DFT results

## KCd2RhF8 (potassium cadmium rhodium fluoride) (No. 10)
r2SCAN results
valence-band separation Ev1 − Ev2: 0.01 eV

## MgH4C4O6 (I222)
r2SCAN results
valence-band separation Ev1 − Ev2: 0.16 eV

## Sr2ZnSb2 (Ibam)
r²SCAN+rVV10 results
valence-band separation Ev1 − Ev2: 0.00 eV

## Li6NBr3 (No. 225)
r2SCAN results
valence-band separation Ev1 − Ev2: 0.00 eV

## Dy4O4(BO3)Cl (No. 14)
r2SCAN results
valence-band separation Ev1 − Ev2: 0.00 eV

## Ba3TaP3O (No. 62)
r²SCAN+rVV10 results
valence-band separation Ev1 − Ev2: 0.03 eV

## Ba2MgAs2 (barium magnesium arsenide) (No. 14)
r²SCAN+rVV10 results
valence-band separation Ev1 − Ev2: 0.00 eV

## MgAs2O4 (No. 135)
r2SCAN results
valence-band separation Ev1 − Ev2: 0.00 eV

## MgAs2S4 (No. 12)
r²SCAN+rVV10 results
valence-band separation Ev1 − Ev2: 0.33 eV

## BiAuSeS (No. 160)
r²SCAN+rVV10 results
valence-band separation Ev1 − Ev2: 0.83 eV

## FrHgPo (No. 71)
r²SCAN+rVV10 results
valence-band separation Ev1 − Ev2: 0.91 eV

## NaAgBi2S4 (sodium silver bismuth sulfide) (No. 119)
r2SCAN results
valence-band separation Ev1 − Ev2: 0.20 eV

## monoclinic LuAM
r2SCAN results
valence-band separation Ev1 − Ev2: 0.00 eV

## Ba6AsP2Cl3 (C2/m)
r²SCAN+rVV10 results
valence-band separation Ev1 − Ev2: 0.00 eV

## C10H11Cl4GaN2 (No. 36)
r²SCAN+rVV10 results
valence-band separation Ev1 − Ev2: 0.00 eV

## Li3DyY2S6 (C2/m)
r2SCAN results
valence-band separation Ev1 − Ev2: 0.07 eV

## C15H11BrO2S (No. 2)
r²SCAN+rVV10 results
valence-band separation Ev1 − Ev2: 0.00 eV

## SrAg2SiSe2S2 (C2)
r2SCAN results
valence-band separation Ev1 − Ev2: 1.53 eV

## NaAlTe2 (I-42d)
r²SCAN+rVV10 results
valence-band separation Ev1 − Ev2: 0.44 eV

## C8H17NO8 (P-1)
r²SCAN+rVV10 results
valence-band separation Ev1 − Ev2: 0.00 eV

## Ta2O3(SeO3)2 (No. 14)
r2SCAN results
valence-band separation Ev1 − Ev2: 0.00 eV

## Tl2UO2F4 (No. 12)
r²SCAN+rVV10 results
valence-band separation Ev1 − Ev2: 0.26 eV

## Ra(BF4)2 (C2/m)
r2SCAN results
valence-band separation Ev1 − Ev2: 0.03 eV

## C16H24N6O22 (No. 2)
r²SCAN+rVV10 results
valence-band separation Ev1 − Ev2: 0.00 eV

## C8H12N6O4 (P21/c)
r²SCAN+rVV10 results
valence-band separation Ev1 − Ev2: 0.00 eV

## Na3P11 (Pbcn)
r2SCAN results
valence-band separation Ev1 − Ev2: 0.00 eV

## C20H8Cl2N4O4 (P21/c)
r²SCAN+rVV10 results
valence-band separation Ev1 − Ev2: 0.00 eV

## SrCuScSe2S (No. 63)
r2SCAN results
valence-band separation Ev1 − Ev2: 0.08 eV

## K2Ag2TiTe4 (potassium silver titanium telluride) (No. 21)
r²SCAN+rVV10 results
valence-band separation Ev1 − Ev2: 0.76 eV

## CaZnTeO5 (No. 15)
r2SCAN results
valence-band separation Ev1 − Ev2: 0.02 eV

## Li3ErY2Te6 (lithium erbium yttrium telluride) (No. 12)
r²SCAN+rVV10 results
valence-band separation Ev1 − Ev2: 0.00 eV

## olivine-type lithium lutetium orthosilicate
r2SCAN results
valence-band separation Ev1 − Ev2: 0.00 eV